1. rhombohedral NiMnO2 (R-3m): r2SCAN+U volume 10.0 Å^3/atom